Computed values

Formula	Space group	System	experiment	Functional	Remark	Formation energy [eV/atom]
Y₄Ru₂Zn₂BC	P4/mmm, No. 123	superlattice period 1 + 1	-	r2SCAN	-	-0.42
dinickel boride	I4/mcm, No. 140	-	formation enthalpy -63.8 kJ/mol (tetragonal, 298 K)	rev-vdW-DF2	doubtful: it includes the strain energy of another functional's geometry	-0.29
LaYPt₄Ga₄	P4/nmm, No. 129	superlattice period 2 + 2	-	r2SCAN	-	-1.07
Mg2ZrTiO6	R3	1 + 1 superlattice	-	PBEsol	-	-3.12
Ga₂Bi₂SeS	P2/m, No. 10	superlattice period 2 + 2	-	r²SCAN+D3(BJ)	-	-0.41
tetragonal scheelite bismuth vanadate	-	-	-	WC	doubtful: it includes the strain energy of another functional's geometry	-2.03
Ag₄Pb₂Se₃S₃	Cm, No. 8	superlattice period 2 + 2	-	AM05	doubtful: it includes the strain energy of another functional's geometry	-0.06
Hf₄AgHgN₂	P3̄m1, No. 164	superlattice period 2 + 2	-	HSE06	-	-0.95
Hg₃S₂Se	Cc, No. 9	-	-	r2SCAN	doubtful: two programs disagree under PBEsol	-0.21
Zr3Sn	P63/mmc	-	-	r2SCAN	-	-0.39
Ba2Pt2InSnGe4	P4mm	1 + 1 superlattice	-	MS2	doubtful: it includes the strain energy of another functional's geometry	-0.65
HfNi₄Ag	F4̄3m, No. 216	-	-	RPA@r²SCAN	-	-0.28
BaMg₂Sb₂	I4/mmm, No. 139	-	-	r2SCAN	-	-0.92
Hf₃Nb₃Si₂	R3̄, No. 148	superlattice period 2 + 2	-	PBEsol	-	-0.34
Al₂SbAs	P6̄m2, No. 187	superlattice period 3 + 3	-	HSE06	-	-0.15
NbWIr₆	P3̄m1, No. 164	superlattice period 2 + 2	-	r2SCAN	-	-0.53
PtRhIn4	P4/mmm	1 + 1 superlattice	-	MACE-MPA-0 (machine-learned potential)	-	-0.40
CuPtAl₃	P2/m, No. 10	superlattice period 1 + 1	-	PBEsol	-	-0.60
Ti₃Pt	Pm3̄m, No. 221	-	-	RPA@r²SCAN	-	-0.49
MoMnCoGa	F4̄3m, No. 216	-	-	RPA@PBEsol	doubtful: it includes the strain energy of another functional's geometry	-0.05
NbCuNi	Pma2, No. 28	superlattice period 2 + 2	-	HSE06	doubtful: it includes the strain energy of another functional's geometry	0.12
LiLaCu₂P₂	P3̄m1, No. 164	-	-	r2SCAN	-	-0.93
TiIr5	Cmmm	-	-	LDA	doubtful: it includes the strain energy of another functional's geometry	-0.46
YAgGe	P63/mmc	-	-	HSE06	-	-0.67